Task: estimate the DFT (r2SCAN) result for La₂Rh₄AuAs₃ (space group P-4m2).
Answer: plasma frequency 3.25 eV, rms Fermi velocity 4.61 ×10⁵ m/s, resistivity times mean free path 22.7 ×10⁻¹⁶ Ω m², lowest plasma frequency 2.74 eV, highest plasma frequency 3.48 eV and resistivity times mean free path along best axis 19.0 ×10⁻¹⁶ Ω m²